Computed values

compound & space group & method & energy above competing phases [meV/atom] & states at Fermi level [per eV per atom] \\
\hline
MnFeGe & P-62m & r2SCAN meta-GGA & 31 & 0.61 \\
Heusler ScPd2Sn & Fm-3m & r2SCAN meta-GGA & -36 & 0.42 \\